First-principles data

Formula	Symmetry	Functional	G [GPa]	Modulus of elasticity [GPa]	Poisson ratio	Density [g/cc]	Incompressibility K [GPa]	Universal anisotropy
orthorhombic Rh3B	Cmcm, #63	r2SCAN meta-GGA	84.3	227	0.35	11.1	249	0.14
Sr4ZnGa3	Imm2	r2SCAN meta-GGA	14.8	37.9	0.29	4.17	28.6	1.2